First-principles data

## Co<sub>4</sub>Pt<sub>5</sub>In in P4/mmm
DFT (LDA) results
lowest optical phonon at the zone centre (negative if imaginary): 39.67 cm⁻¹

## MnCoGe in I4mm
SevenNet-l3i5 (machine-learned potential) results
remark: doubtful: it relaxed to a cell whose proportions differ from the given one's by over 8%
shear modulus (Hill average): 45.68 GPa
Young's modulus (Hill average): 121.9 GPa
elastic constant C11: 179.3 GPa
elastic constant C12: 129.9 GPa
elastic constant C13: 109.8 GPa
elastic constant C33: 115.9 GPa

## Zr<sub>2</sub>MoC<sub>2</sub> in P4/mbm
PET-OMAD-S (machine-learned potential) results
volume: 12.6 Å³/atom

## Zr<sub>3</sub>Pt<sub>4</sub>Sb<sub>2</sub>As<sub>2</sub> in I-42m
DFT-r2SCAN results
density: 9.906 g/cm³
mean distance to the nearest neighbour: 2.665 Å
lattice constant a: 6.359 Å
lattice constant c: 12.00 Å
mean distance from the Pt site to its 7 nearest neighbours: 2.692 Å

## C<sub>4</sub>H<sub>6</sub>Cl<sub>10</sub>Si<sub>4</sub> in P-1, at 2 GPa
rVV10 results
hole mass (harmonic mean over directions): 1.616 m_e

## Co<sub>5</sub>PdMn<sub>2</sub> in R3m
DFT-r2SCAN results
magnetic moment: 2.10 μB/atom

## Mo<sub>4</sub>AlGeC<sub>2</sub> in P-6m2
DFT-r2SCAN results
volume: 13.3 Å³/atom

## MgMnRh<sub>2</sub> in Fm-3m
DFT-HSE06 results
remark: not the ground state; doubtful: it includes the strain energy of another functional's geometry
formation energy: -0.57 eV/atom

## C10H6N2O4 in P-1, at 1.5 GPa
PET-OMat-S+D3(BJ) (machine-learned potential) results
lowest optical phonon at the zone centre (negative if imaginary): 59.50 cm⁻¹

## CoSeS in Pmn2<sub>1</sub>, spins ferromagnetic
optPBE-vdW results
remark: doubtful: it includes the strain energy of another functional's geometry
formation energy: -0.34 eV/atom

## ZrTi<sub>5</sub>Ga<sub>2</sub>O<sub>2</sub> in Amm2
TM results
remark: doubtful: it includes the strain energy of another functional's geometry
formation energy: -1.43 eV/atom

## C<sub>6</sub>H<sub>2</sub>Br<sub>2</sub>N<sub>2</sub>O in P2<sub>1</sub>2<sub>1</sub>2<sub>1</sub>, at 3 GPa
HSE06+D3(BJ) results
calculated smallest direct gap: 2.631 eV
hole mass (harmonic mean over directions): 5.590 m_e

## InSeCl<sub>7</sub> in P1
HSE06+D3 results
calculated band gap: 4.26 eV

## C<sub>20</sub>H<sub>8</sub>Br<sub>2</sub>Mn<sub>2</sub>O<sub>8</sub>S<sub>2</sub> in P-1
r2SCAN+rVV10 results
calculated smallest direct gap: 2.250 eV

## anti-B-sesquioxide-type Mg3N2 in C2/m
SevenNet-l3i5 (machine-learned potential) results
formation energy: -0.69 eV/atom
measured: Mg3N2 (Ia-3): formation enthalpy = -461.2 kJ/mol, or -0.956 eV/atom (298 K)

## Sr2CaLaNi8 in R3m, at 8 GPa
DFT-r2SCAN results
lattice constant a: 5.025 Å
lattice constant c: 24.65 Å
density: 7.615 g/cm³
mean distance to the nearest neighbour: 2.639 Å
shortest distance from Ca to its first shell of neighbours: 2.922 Å
longest distance from Ca to its first shell of neighbours: 3.052 Å

## CsSmO2 in R-3m
BEEF-vdW results
density of states within about 0.2 eV of the Fermi level: 1.168 states/eV per atom
mean Fermi velocity: 0.593 10⁵ m/s
spin polarisation near the Fermi level: 100 %
largest spin moment on one atom: 5.056 μB

## triclinic CaGe<sub>2</sub>O<sub>5</sub>
DFT-PBEsol results
hole mass (harmonic mean over directions): 2.711 m_e

## Fe<sub>2</sub>Mn<sub>3</sub>Pd<sub>4</sub> in C2/m
DFT-PBEsol results
remark: not the ground state
mean distance from the Mn site to its 12 nearest neighbours: 2.687 Å

## CaNb2S6 in C2/m, -3% uniaxial strain along [100], other dimensions held
N12-SX results
calculated band gap: 1.67 eV

## dysprosium disilicate in C2/m
DFT-HSE06 results
electron effective mass: 0.94 m_e

## TiTaS<sub>2</sub>Te<sub>2</sub> in P3m1
r2SCAN+D3(BJ) results
formation energy: -1.00 eV/atom

## Rb2KI3Br6 in C2/m
PBEsol+D3(BJ) results
electron effective mass: 0.73 m_e

## InGa<sub>7</sub>Se<sub>5</sub>S<sub>3</sub> in P3m1, at 4.5 GPa
HSE06+D3 results
lattice constant a: 3.647 Å
lattice constant c: 30.16 Å
density: 5.228 g/cm³
mean distance to the nearest neighbour: 2.398 Å
shortest distance from S to its first shell of neighbours: 2.336 Å
longest distance from S to its first shell of neighbours: 2.454 Å